1. stibnite Sb2S3, point defect Ar_i: HSE06 hybrid DFT (remark: the guest may have taken a host atom's site; this charge state isn't settled) distance from the Ar atom to its nearest neighbour, S (charge +2) 3.12 Å
2. beta-Si3N4, point defect Ir_i, charge 0, spin 1/2, about C1 symmetry, nucleus: Si with 4 N at 1.73 to 1.75 Å, 3.18 Å from the atom with the most spin: r2SCAN on HSE06 geometries (remark: the isotropic part lacks core polarization) isotropic ²⁹Si hyperfine coupling a 1.42 MHz, axial ²⁹Si hyperfine coupling b (A∥ = a + 2b) -0.45 MHz
3. the gas-phase protolysis SiH3F + H2 → SiH4 + HF: ωB97X-D3(BJ) Si-H distance (new bond in the first product) 1.48 Å, Si-H Mayer bond order (new bond in the first product) 0.96, Hirshfeld charge on the Si in the first product 0.29 e, H-F distance (new bond in the second product) 0.93 Å, H-F Mayer bond order (new bond in the second product) 0.97
4. bare (110)-oriented tungsten surface, ordered monolayer of the phosphonic acid C7H9O3P (R-PO(OH)2 → RPO3H* + ½ H2, R = benzyl), 4.04 molecules per nm², 2 per cell: rev-vdW-DF2 (remark: this kind of calculation missed its lab check; such tilts were far too large) mean tilt of the tails from the surface normal 53 degrees